DFT results

According to DFT (PBEsol), Bi4Si3O12 in I-43d (-1.6% uniaxial strain along [001]) has a strain energy Es of 1.792 meV/atom and a σ_uniaxial (tensile > 0) of -2.240 GPa.

At the r2SCAN meta-GGA level, CdHgSSe in P3m1, #156 (+1.6% uniaxial strain along [0001]) shows a strain energy Es of 1.305 meV/atom and a σ_uniaxial (tensile > 0) of 1.020 GPa.